When a Si vacancy with added 4 H near the interface of HfO2/SiO2 on Si(001) (top interface SiO2/Si(001), no. 1, 3.0 Å on the Si side) is calculated with r²SCAN (remark: one site in one model; not checked against measurements), the binding energy of 4 H atoms with respect to free atoms, positive for bound, Fermi level at the Si conduction-band edge is 12.08 eV.